Calculated properties

* Rh thermal ALD on Rh(100) with a RhCp(C2H4)2–O3–H2 pulse sequence, doses: 10 Pa for 2 s then 100 Pa for 10 s then 100 Pa for 10 s, with 5 s purges: a mean-field microkinetic model on r2SCAN+rVV10//rev-vdW-DF2 (worse than guessing on published processes) (remark: this model missed its lab check; the precursor already loosens a ligand as it lands; the model has no sink for the precursor's carbon, so any that stays limits growth; saturation is unsure, as dense layers rebuild the surface) T_min of the ALD window (scan range 50–400 °C) 50 °C
* a single Mo adatom on two layers of pseudomorphic Pd on W(110): RPBE (remark: not checked against measurements; the adatom is metastable, as it's lower once it enters or rearranges the surface; it may sink or react before it hops; probably depends on the cell's size; the added element's arrangement is assumed) adatom migration barrier for hopping in the most favorable direction 0.609 eV
* H-occupied O vacancy in amorphous In-Ti oxide with In:Ti = 5:1, site-averaged, Fermi level at the conduction band minimum (n-type limit), ½O2 and ½H2 references: HSE06 hybrid DFT (remark: a learned potential made the glass; not checked against measurements; single trapped electrons weren't searched, and may be lower in hybrids) charged-state formation energy (q = +1) 3.04 eV
* a Ge vacancy near the interface of HfO2 on Ge(001), 4.7 Å into the Ge from interface 1, the upper (001) face of Ge against HfO2, at a site bonded to 4 Ge: HSE06 hybrid DFT (remark: one site in one model) spin-only total magnetic moment of the supercell, charge state -1 1 Bohr magnetons, shortest Ge-Ge distance across the vacancy in charge state -1 3.07 angstrom, Hirshfeld spin population of the most spin-polarized atom, Ge, charge state -1 0.19 Bohr magnetons
* V_Mo in the near-interface region of amorphous HfO2 on a MoS2 monolayer, in monolayer MoS2, 3.1 Å from interface 2, coordinated by 6 S: HSE06+D3(BJ) (remark: one site in one model; shallow levels aren't counted; the carrier is trapped on other atoms nearby; a broken-symmetry spin state) thermodynamically stable charge state for a Fermi energy at the VBM of single-layer MoS2 4 e, ground-state defect charge q with εF at the monolayer MoS2 conduction-band minimum -2 e
* elementary step SiClCH3* → CH3* + SiCl* on Ti5Si3(0001) with mixed Si/Ti termination: harmonic transition-state theory on optB88-vdW//rev-vdW-DF2 (remark: the same calculation in rev-vdW-DF2 missed its lab check on barriers; the program warned about an electronic state) log10(kf/s⁻¹) at 200 °C 0.2, log10(kf/s⁻¹) at 300 °C 2.6, log10(kf/s⁻¹) at 400 °C 4.3, log10 of the reverse rate coefficient in s⁻¹ per surface site at 300 °C, for unit coverages of the reacting species 1.0
* Hf1 O4 Zr1 (space group Pc, monoclinic), complex formed by an Al substitutional on Zr and a C substitutional on O, polar orthorhombic phase, Hf and Zr in alternate (001) planes, charge 0, spin 1/2, on the O site with 1 Hf and 2 Zr at a mean 2.11 Å, about C1 symmetry, nucleus: Hf with 7 O at 2.03 to 2.84 Å and 1 C at 2.31 Å, 2.31 Å from the atom with the most spin: PBEsol on HSE06 geometries (remark: the isotropic part lacks core polarization) Hf-177 isotropic HFCC -21.7 MHz, axial part (A∥ − A_iso)/2 of the ¹⁷⁷Hf hyperfine tensor 0.47 MHz
* SiH3SiH2(ads) → SiH3(ads) + SiH2(ads) on Mo3Si(110) (Si termination, O precoverage 5.9 nm⁻²), periodic surface cell of 1.35 square nanometres: optB88-vdW//rev-vdW-DF2 (remark: the same calculation in rev-vdW-DF2 missed its lab check on clean surfaces' barriers; the layer rearranges into a higher form than its reference, and a lower one may exist) reverse activation energy relative to the separately adsorbed products 0.60 eV, transition-state destabilisation relative to the clean surface, both energies referenced to the gas (positive = less stable) 0.30 eV
* a single Sb adatom on bare InAs(110): transition-state theory on HSE06//r2SCAN+rVV10 with r2SCAN+rVV10's prefactor (remark: the same calculation in r2SCAN+rVV10 missed its lab check on barriers) adatom hop rate per path along the second-easiest diffusion direction at 25 °C 2.1e-05 s⁻¹, adatom hop rate per path along the second-easiest diffusion direction at 100 °C 0.058 s⁻¹, adatom hop rate per path along the second-easiest diffusion direction at 250 °C 490 s⁻¹, adatom hop rate per path along the second-easiest diffusion direction at 400 °C 74000 s⁻¹
* surface-hydroxylated m-HfO2(-111) (2.3 OH_t and 2.3 OH_br per nm²), O atom (bonded to C and Hf; one of 2 alike) of intact adsorbed Hf(OtBu)4, adsorbed at an areal density of 0.57/nm²: PBEsol ΔSCF on r2SCAN+rVV10 geometries (remark: its lab check passed, but had no case like this) O 1s BE (vs. E_vac of the adsorbate-free surface, one-point calibration to experiment) 535.61 eV, ΔEB(O 1s) relative to the substrate line 0.26 eV
* polar orthorhombic (Pca21) Hf0.5Zr0.5O2 with Sc on 6.25% of the cation sites and H on 3.12% of the anion sites, fully relaxed, single Hf15Zr15Sc2O62H2 SQS: DFT (PBEsol) (remark: not checked against measurements) ⟨ε∞⟩ 5.33
* Si1 Ti1 (space group Pnma, orthorhombic), Rh interstitial: RPBE on r2SCAN geometries (remark: not checked against measurements) Rh defect formation energy (reference: elemental bulk Rh) 2.43 eV
* surface reaction H2O2(ads) → OOH(ads) + H(ads) on Cp-covered Ir(111) (1.9 Cp nm⁻²), periodic surface cell of 1.61 square nanometres: harmonic transition-state theory on rev-vdW-DF2 (remark: this method missed its lab check on clean surfaces' barriers; an adsorbed state may be short-lived; the layer has a lower arrangement that the search missed) log10 of the reverse rate coefficient in s⁻¹ per surface site at 300 °C, for unit coverages of the reacting species 7.0
* the aqueous cleavage of the Si-O bond of Si(OH)3-OH by HF2⁻, 4 further explicit waters, etchant at 1 mol/L, associative path: LC-ωPBE-D3(BJ)/SMD//B3LYP-D4 (remark: this method missed its lab check) overall free-energy barrier ΔG‡ (25 °C, largest climb from the reactants or any earlier minimum) 55.1 kJ mol⁻¹, decadic logarithm of the Eyring–Polanyi rate per bond in s⁻¹ at 25 °C with etchant at 1 mol dm⁻³ 3.1
* gaseous Al(GeH3)Cl2, name: dichloro(germyl)aluminium: binary-encounter-Bethe (BEB) theory on G0W0 levels//ωB97X-D3(BJ) (remark: not checked against measurements) electron energy at the ionization cross section maximum 62 eV
* I atom transfer from adsorbed SiI2 to the Si-terminated Mo5Si3(110) surface, leaving SiI*: harmonic transition-state theory on RPBE//rev-vdW-DF2 log10(kf/s⁻¹) at 200 °C 9.1, log10(kf/s⁻¹) at 300 °C 9.7, log10(kf/s⁻¹) at 400 °C 10.1, log10 of the reverse rate coefficient in s⁻¹ per surface site at 300 °C, for unit coverages of the reacting species 4.7, base-10 logarithm of the reactive sticking coefficient at 300 °C 0.0